Computed values

Calculations on one Kr atom in methylated silica glass (SiCOH) with equal numbers of methyl groups and Si atoms (simulation cell Si22C22O33H66) (at one cell's lowest site, centred 2.84 Å from the nearest atom of the undisturbed glass, closest contact Kr to H 2.95 Å) with rev-vdW-DF2 on r2SCAN+rVV10 geometries (remark: not checked against measurements; the glass is a bond-switching model) yield a solution energy (from the free gas, negative if bound) of -0.26 eV.

With r2SCAN, we obtain for O on C's site near the interface of SiO2 on 4H-SiC(11-20) (2.5 Å into the 4H-SiC from interface 1) (remark: one site in one model; the same calculation in HSE06 missed its lab check) a transition level above valence band of 4H-SiC (+1/0) of 1.00 eV.

With r2SCAN, we obtain for an O atom (bonded to 4 Zn; 3.28 Å from the defect) at interstitial H (charge -1; as a hydroxyl; nearest metals Zn at 2.5 Å, Zn at 2.5 Å, Zn at 2.6 Å, Zn at 2.6 Å and Zn at 2.9 Å) in amorphous Ga-Zn oxide (Ga:Zn = 1:5) (remark: not checked against measurements; a learned potential made the glass; it may ionize in a larger cell; metals trap two of the electrons, and in HSE06 such forms are almost never as stable as charge +1; includes a lasting rearrangement of the glass; without the cell's charged background, about 0.2 eV higher per unit of positive charge; with the core hole its sign may differ) an initial-state O 1s binding-energy shift (relative to its element's mean in the defect-free film) of 0.01 eV and an initial-state O 1s binding-energy shift (relative to the same atom without the defect) of 0.06 eV.

With r2SCAN ΔSCF on r2SCAN+rVV10 geometries, we obtain for a C atom (in a molecule with no bond to the surface; bonded to 3 H and C; one of 8 alike) of intact adsorbed Hf(NEt2)4 on α-cristobalite SiO2(101) surface with 4.9 single silanol groups per nm² (coverage 0.61 per nm²) (remark: not checked against measurements; at best metastable, as a reacted form is lower) a core-level C 1s binding-energy shift (relative to C bonded to 3 H and C in gaseous Hf(NEt2)4) of 0.24 eV.

Calculations on the reaction CH3OH* → CH2OH* + H* on Ru(10-15) precovered with 0.6 p-cymene per nm² (1.69 nm² cell, cymene: p-cymene) with harmonic transition-state theory on optB88-vdW//rev-vdW-DF2 (remark: the same calculation in rev-vdW-DF2 missed its lab check on clean surfaces' barriers; the search may have missed a lower arrangement of the layer; any barrier to entering the layer is left out) yield a log10 of the reaction probability per collision from the gas (300 °C, if the layer doesn't block it) of -0.1.

With r2SCAN, we obtain for an added Mo atom in a-ZrSiO4 (charge +2, mean over cells) (remark: not checked against measurements; a learned potential made the glass) a barrier to migrate 10 Å from its lowest site of 2.50 eV.

Calculations on thermal ALD of ZrAl3 on Al-terminated D023-ZrAl3(110) from ZrBr4, then Al(CH3CH(CH2)CH3)3 (doses: 10 Pa for 2 s then 100 Pa for 10 s, with 5 s purges) with a mean-field microkinetic model on r2SCAN+rVV10//rev-vdW-DF2 (worse than guessing on published processes) (remark: this model missed its lab check; no growth of ZrAl3; that may be false, as this functional puts deposition too far uphill; the co-reactant alone keeps depositing its own metal) yield a net Al growth per cycle (100 °C) of 0.077 atoms/nm² and a net Zr growth per cycle (100 °C) of 0.0081 atoms/nm².

Calculations on an extra Rh atom in amorphous SiO2 with one OH group to six Si (charge 0, mean over cells) with r2SCAN+rVV10 on r2SCAN geometries (remark: not checked against measurements; the glass is a bond-switching model; a lower path may be missing) yield a barrier to migrate 10 Å from its lowest site of 1.64 eV.

Calculations on cubic zinc-blende AlN with 12.5% of the cations substituted by Mg and 12.5% by Ge (stress-free, one quasi-random Al36Mg6Ge6N48 cell) with r2SCAN+rVV10 yield an effective coordination number of N of 3.9 and a mean bond length of N of 1.900 Å.

With PBEsol, we obtain for diffusion of Ta within the plane of the Σ3 (112)/[1-10] symmetric tilt GB of FCC Rh (remark: the same calculation in r2SCAN missed its lab check) an activation energy including any defect formation (along [1-10]) of 2.85 eV, an activation energy including any defect formation (along [11-1]) of 2.98 eV, an activation energy in the easiest direction minus the bulk's of -1.20 eV and an activation energy in the easiest direction minus the bulk's, plus the segregation energy of -1.31 eV.

Calculations on H in an interstitial position in InP (charge 0, spin 1/2, about C3v symmetry, nucleus: In with 3 P at 2.58 Å, with the most spin) with HSE06 (remark: this charge is never the stable one; the isotropic part lacks core polarization) yield an isotropic ¹¹⁵In hyperfine coupling a of 3591 MHz and an axial ¹¹⁵In hyperfine coupling b (A∥ = a + 2b) of 110 MHz.

Calculations on an O atom (bonded to 3 Al at 1.75 to 1.96 Å; 2.3 Å from the defect's centre; 5.4 Å into the amorphous Al2O3 from the other interface) at an O vacancy (charge +2; 5.2 Å into the amorphous Al2O3 from the interface) in a stack of bilayer of a-Al2O3 on top of a-InGa3Zn2O8 with PBEsol ΔSCF on HSE06 geometries (remark: atoms' shifts narrowly missed their lab check; one small model of the interface) yield a core-level O 1s binding-energy shift (relative to the same atom without the defect) of 0.86 eV, an initial-state part of the O 1s shift (relative to the same atom without the defect) of 0.97 eV and a final-state (screening) part of the O 1s shift (relative to the same atom without the defect) of -0.11 eV.

With rev-vdW-DF2, we obtain for atomic N adsorbed on Ir(111) precovered with 2.5 Me-amd per nm² (1.61 nm² cell, Me-amd: N,N'-dimethylacetamidinate) (remark: this method missed its lab check on clean surfaces) a formation energy (against NH3(g) and H2(g)) of 0.48 eV.

With RPBE on rescaled r2SCAN geometries, we obtain for cleavage through a sheet of In on Mo sites in the (100) plane of Mo (space group Im-3m) (2.52 In per nm² or 1 per 4 primitive cells of the plane, neutral cell, cut between atomic planes 1.58 Å apart) (remark: not checked against measurements; may be of another magnetic state) a change in the rigid work of separation per In atom (from the pure crystal's) of -2.67 eV, a peak traction (in rigid separation, estimated at r2SCAN's peak opening) of 32.0 GPa and a relative change in the peak traction (from the pure crystal's, estimated at r2SCAN's peak opening) of -13.9 %.

Calculations on an O vacancy in the near-interface region of amorphous Al2O3 on a single MoS2 layer (3.8 Å into the amorphous Al2O3 from interface 2, at a site bonded to 3 Al, Fermi level at the VBM of monolayer MoS2, against O2 molecules) with r2SCAN+rVV10 (remark: one site in one model; not checked against measurements) yield a formation energy (charge 0) of 6.81 eV.

With DD-RSH-CAM, we obtain for Ru in an interstitial position in Ga3AlP4 (space group P-43m) (an ordered alloy) a distance from the Ru atom to its nearest neighbour, Al (charge +2) of 2.52 Å, a distance from the Ru atom to its nearest neighbour, Al (charge +1) of 2.49 Å, a distance from the Ru atom to its nearest neighbour, Al (charge 0) of 2.46 Å and a distance from the Ru atom to its nearest neighbour, P (charge -2) of 2.46 Å.